Calculated properties

Within DFT-PBEsol, La2IrPd (space group P21/m) is found to have a mean atomic volume of 23.7 Å^3/atom.
Within PET-OMat-S (machine-learned potential), Ruddlesden–Popper NaPrTiO4 is found to have a mean atomic volume of 13.4 Å^3/atom.
Within LAK, Ag6SbAsO8 (space group P23) is found to have a mean atomic volume of 15.8 Å^3/atom.
Within r2SCAN+D3(BJ), TiIrO4 (space group I41md) is found to have a mean atomic volume of 10.5 Å^3/atom.
Within PET-OMat-S (machine-learned potential), orthorhombic Rb4InGa5 (space group Imm2) is found to have a mean atomic volume of 32.7 Å^3/atom.
HfZrCo2Ni2In2 (space group P-4m2) was studied in BEEF-vdW (remark: doubtful), where its mean atomic volume equals 15.7 Å^3/atom.
tetragonal Sc4FeRh3 (space group I4/mmm) was studied in DFT-PBEsol, where its mean atomic volume equals 15.7 Å^3/atom.
orthorhombic Ba2HgSb2 (space group Cmc2_1) was studied in DFT-HSE06, where its mean atomic volume equals 38.1 Å^3/atom.
Within DFT (LDA), cubic Rb6TeSF2 (space group Fm-3m) is found to have a mean atomic volume of 29.0 Å^3/atom.
Within PET-OMat-S (machine-learned potential), orthorhombic Nb4VRu3 (space group Cmmm) is found to have a mean atomic volume of 16.0 Å^3/atom.
Within DFT-PBEsol, cubic VCr3Ru4 (space group Im-3m) is found to have a mean atomic volume of 12.9 Å^3/atom.
Within N12, monoclinic Co2NiPtCu6 (space group Pm) is found to have a mean atomic volume of 11.7 Å^3/atom.
tetragonal Ti8Ni2CuAg (space group I4/mmm) was studied in DFT-PBEsol, where its mean atomic volume equals 15.0 Å^3/atom.
Within DFT-PBEsol, orthorhombic PbSn2Te3 (space group Immm) is found to have a mean atomic volume of 31.9 Å^3/atom.
Within DFT (LDA), monoclinic Ca3Tl4Al2 (space group C2/m) is found to have a mean atomic volume of 24.5 Å^3/atom.
Within r2SCAN+D3(BJ), monoclinic ZrNbSn2Se8 (space group Pm) is found to have a mean atomic volume of 25.7 Å^3/atom.